Simulation summary

r2SCAN predicts that bcc Cu has a formation enthalpy of 0.04 eV/atom.
r²SCAN+rVV10 gives Ca5MgCl12 in #12 a shortest Mg–Cl distance of 2.54 Å and a shortest Ca–Cl distance of 2.71 Å.